Computed values

harmonic transition-state theory on rev-vdW-DF2 gives the reaction MoO<sub>2</sub>Br<sub>2</sub>* + SiCl<sub>3</sub>* → MoO<sub>2</sub>Br* + SiBrCl<sub>3</sub>* on the Si-terminated tetragonal MoSi<sub>2</sub>(112) surface (remark: this method missed its lab check on barriers; further bonds break past the saddle) a log10 of the forward rate constant in s⁻¹ (200 °C, per site at unit coverages) of 3.9, a log10 of the forward rate constant in s⁻¹ (300 °C, per site at unit coverages) of 5.4 and a log10 of the forward rate constant in s⁻¹ (400 °C, per site at unit coverages) of 6.5.
PBEsol ΔSCF on r²SCAN geometries gives tin-site cadmium (Cd<sub>Sn</sub>) in cassiterite (tin(IV) oxide) (charge -2, atom: Sn with 6 O at 1.99 to 2.09 Å, 3.2 Å from the defect) (remark: such values missed their lab check, which had only other elements) a core-level Sn 3d binding-energy shift (relative to the perfect crystal) of -0.97 eV.
ωB97M-V/C-PCM//B3LYP-D4 predicts that Si-H bond oxidation by aqueous peracetic acid (Si cluster model Si(SiH<sub>3</sub>)<sub>2</sub>(OH)-H) (1 M etchant, +3 explicit H2O, multi-step oxidation) (remark: this method missed its lab check) has a Gibbs energy of the product complex relative to the separated reactants (25 °C) of -418.9 kJ/mol.
r²SCAN with semicore states predicts that an O atom (bonded to 3 In and 1 Zn at 2.04 to 2.19 Å) in amorphous In-Ga-Zn-O (In:Ga:Zn = 4:1:1) (quenched structure 1, no defects) (remark: such values missed their lab check; a learned potential made the glass) has a quadrupole coupling C_Q of ¹⁷O of -2.05 MHz.
r²SCAN predicts that tetragonal (P42/nmc) HfO2 with Y on 6.25% of the cation sites and compensating vacancies on 1.56% of the O sites (clamped to the polar phase's (001) plane at +3% biaxial strain, in its own lowest orientation, one quasi-random Hf30Y2O63 cell) (remark: the same calculation in r2SCAN+rVV10 missed its lab check; the tetragonal cell is distorted, and is tetragonal only on average) has a mean static permittivity (at fixed strain) of 26.4, a static permittivity normal to the film (at fixed strain, with its fourfold axis in the film's plane) of 27.8, a lowest principal static permittivity (at fixed strain) of 17.4, a middle principal static permittivity (at fixed strain) of 27.5 and a highest principal static permittivity (at fixed strain) of 34.2.
scalar-relativistic ωB97M-V predicts that the gallium–palladium neutral-atom pair in isolation (lowest-lying state found, measured from the free-atom dissociation limit) (remark: not checked against measurements) has an interaction energy (1.3 Å apart) of 37.46 eV, an interaction energy (1.4 Å apart) of 22.51 eV, an interaction energy (1.5 Å apart) of 13.07 eV, an interaction energy (1.6 Å apart) of 7.097 eV, an interaction energy (1.8 Å apart) of 0.957 eV and an interaction energy (2 Å apart) of -1.335 eV.
r²SCAN+rVV10 on r²SCAN geometries gives mode I cleavage on (110) in boron nitride in F-43m (cleaved between atomic layers 1.28 Å apart, each surface terminated by both B and N) (remark: not checked against measurements) a relaxed work of separation (both faces together, in the 1×1 cell) of 6.52 J/m², a rigid work of separation (both faces together, unrelaxed) of 10.42 J/m² and a peak traction (in rigid separation, estimated at r2SCAN's peak opening) of 92.0 GPa.
r²SCAN+rVV10 gives one Na adatom on free-standing monolayer 1H-MoS<sub>2</sub> with one Mo replaced by Re (where the adatom comes to rest) a Bader charge of Na of 0.91 e, a Hirshfeld moment of Na of 0.00 μB, a net spin moment of 0 μB and a shortest Na-S distance of 2.74 Å.
HSE predicts that the boron interstitial (B<sub>i</sub>) in 4H-carborundum (total magnetic moment 0 μB for q = +3 and 1 μB for q = +2, metastable configuration at q = +3) (remark: such barriers missed their lab check, and real ones can be far lower) has a Marcus capture barrier (electron capture at charge +3) of 1.74 eV, a classical capture barrier from the configuration-coordinate curves (hole capture at charge +2) of 0.03 eV and a Marcus capture barrier (hole capture at charge +2) of 0.04 eV.
r²SCAN+rVV10 predicts that Mo/Si(100)-p(2×2) (single adatom, clean surface with buckled dimers) (without surface reaction) (remark: this method missed its lab check) has a binding energy against the free atom (positive if bound) of 4.10 eV.
r²SCAN+rVV10//rev-vdW-DF2 gives an adsorbed H atom on the Si-terminated CoSi<sub>2</sub>(111) surface precovered with 6.3 I atoms/nm² (lateral cell area: 1.12 nm²) (remark: the same calculation in rev-vdW-DF2 missed its lab check on clean surfaces; the layer rearranges into a lower form than its reference) a formation energy (against H2(g)) of -0.46 eV and a change in adsorption energy from the clean surface (positive if weaker) of 0.05 eV.
r²SCAN molecular dynamics predicts that one impact of a neutral 25 eV Ar atom on rearranged form of amorphous Si3N4 with F and NH (incident along the normal, aimed at a point 0.1 Å from the middle of the widest gap between the top atoms, on a line that passes 0.24 Å from H 1.7 Å below the top and 0.37 Å from N 2.5 Å below the top, slab at 0 K) (remark: one trajectory, not a mean; a learned potential made the glass) has a greatest depth of the Ar (below the host's highest atom, negative above it) of 2.59 Å, a closest approach of the projectile to any F atom of 2.24 Å, a closest approach of the projectile to any H atom of 1.52 Å, a closest approach of the projectile to any N atom of 1.80 Å and a closest approach of the projectile to any Si atom of 2.31 Å.
HSE gives wurtzite Zn0.67Mg0.33O with Se on 8.33% of the anion sites (stress-free, one quasi-random Zn32Mg16O44Se4 cell) (remark: not checked against measurements) an electromechanical coupling kt² of 9.4 %.
HISS predicts that the carbon interstitial (C<sub>i</sub>) in monoclinic hafnium(IV) oxide in P2<sub>1</sub>/c (total magnetic moment 0 μB for q = 0 and 1 μB for q = -1, metastable configuration at q = -1) (remark: a lower electronic state was found; one charge is never the lowest (negative U); such values missed their lab check) has a relaxation energy (charge 0, from the geometry of charge -1) of 2.04 eV, a Huang Rhys factor (charge 0, from the geometry of charge -1) of 61, an effective phonon energy (charge 0, along the 0/-1 configuration coordinate) of 31 meV, a relaxation energy (charge -1, from the geometry of charge 0) of 1.84 eV, a Huang Rhys factor (charge -1, from the geometry of charge 0) of 59 and an effective phonon energy (charge -1, along the 0/-1 configuration coordinate) of 28 meV.
r²SCAN + harmonic transition-state theory gives oxygen vacancy (V_O) close to the interface between amorphous SiO<sub>2</sub> and amorphous InGaZnO<sub>4</sub> (3.1 Å into the amorphous InGaZnO4 from interface 2, total charge 0, reaction: the O vacancy + H2 → 2 H on its cations) (remark: one path at one site in one model; an end point may not be fully relaxed; more than one step, with one saddle converged; the path dips below its end; only H's modes are counted; no tunnelling; not checked against measurements) a kinetic isotope effect on the reverse rate, hydrogen over deuterium (at 125 °C) of 0.8 and a kinetic isotope effect on the reverse rate, hydrogen over deuterium (at 400 °C) of 1.0.
ωB97M-V/SMD//B3LYP-D4 gives the aqueous oxidation of the Si-H bond of Si(SiH3)(PH2)(OH)-H (a cluster model of silicon with phosphorus) by peracetic acid (3 further explicit waters, etchant at 1 mol/L, multistep oxidation) (remark: this method missed its lab check; the change with temperature is unreliable) a Gibbs energy barrier at 80 °C (largest rise from the reactants or any minimum reached first) of 128.2 kJ/mol and a log10 of the Eyring rate per bond in s⁻¹ (80 °C, 1 mol/L of etchant) of -6.1.